{"formula": "Co4La3Sn13", "sg": "Pm-3n, #223", "xc": "DFT (r2SCAN)", "ratio of absorption cross-section to particle volume for a small sphere suspended in water at wavelengths of 400 to 700 nm [μm²/μm³]": 10, "ratio of absorption cross-section to particle volume for a small sphere suspended in water at wavelengths of 700 to 1350 nm [μm²/μm³]": 3.2}